First-principles data

When rhombohedral HfMg2GeO6 (space group R3, No. 146) (ordered, space group R3, 23% unlike pairs) is calculated with HSE06, the computed VBM–CBM gap is 5.45 eV.

When trigonal PtTaS3Se (space group P3m1, No. 156) is calculated with LDA (remark: doubtful: it includes the strain energy of another functional's geometry), the formation energy is -0.75 eV atom⁻¹.

We ran BEEF-vdW on In2TeSe (space group P3m1) (remark: doubtful: the gap is so narrow that the bands may be inverted) and found that its CBM effective mass is 0.09 m₀.

When monoclinic Sn4PbTe5 (space group C2/m, No. 12) is calculated with r2SCAN (remark: doubtful: the gap is so narrow that the bands may be inverted), the CBM effective mass is 0.12 m₀.

When orthorhombic Au3Ni3Mn2 (space group Pmmm, No. 47) is calculated with HSE06, the density of states within about 0.2 eV of the Fermi energy is 0.243 states/eV per atom and the maximum local spin moment is 4.403 Bohr magnetons.

We ran rVV10 on C6H4Br2S (space group P21/c) (at 1.5 GPa) and found that its hole conductivity effective mass (directional harmonic mean) is 2.065 m₀.

When cubic Cu3AsS4 (space group P-43m, No. 215) is calculated with r2SCAN, the lattice parameter a is 5.258 Å, the density is 4.498 g/cm^3, the average nearest-neighbor distance ⟨dNN⟩ is 2.274 Å, the shortest bond length from S to its first coordination sphere is 2.270 Å and the maximum first-shell bond length around sulfur is 2.297 Å. In experiments on Cu3AsS4 (enargite, Pmn21), the density is 4.4 g/cm³ (X-ray cell).

We ran MACE-MPA-0 (machine-learned potential) on scheelite lutetium niobate and found that its formation energy is -3.29 eV atom⁻¹.